1. monoclinic ordered Ba₁.₅Ca₀.₅ZnNSb (space group Pm): SCAN (remark: doubtful: it includes the strain energy of another functional's geometry) energy relative to the composition-weighted average of Ca₂ZnNSb and Ba₂ZnNSb in their P21/m forms 17.68 meV per atom